First-principles data

amorphous SiO2 surface with 4.1 OH per nm², after Ru(cymene)(chd) adsorption via H transfer from O-H* to chd, giving O-Ru(cymene)(chd·H)*, reaction Ru(cymene)(chd·H)* + H2 → RuH(cymene)* + chd·H2, 1.45 nm² supercell, gas pressure 10 Pa | transition-state theory on rev-vdW-DF2//r2SCAN+rVV10 (remark: not checked against measurements; a higher saddle may lie on the way; a lower path may exist; a structure isn't fully relaxed; one patch of a glass that a learned potential made; the precursor's own reaction is doubtful; the slab has a lower form; with estimated vibrations) | log10 of the rate constant of the reaction from the adsorbed state in s⁻¹ (250 °C): -2.7
amorphous HfO2 with 6.7 OH per 100 Å² of surface, reaction HfCl4 → HfCl3* + Cl* at a full inhibitor layer of 1,2-ethanedithiol (bound by ethanedithiol + OH* → C2H5S2* + H2O; 3.3 per nm²), 1.19 nm² supercell, gas pressure 10 Pa | transition-state theory on ωB97M-V//r2SCAN+rVV10 (remark: not checked against measurements; one patch of a glass that a learned potential made; the product can fall back, so it assumes a further step that takes 1 s; with estimated vibrations) | log10 of the net rate per site in s⁻¹, ignoring competing reactions (150 °C): -6.8 | log10 of the net rate per site in s⁻¹, ignoring competing reactions (250 °C): -7.4 | log10 of the net rate per site in s⁻¹, ignoring competing reactions (350 °C): -8.3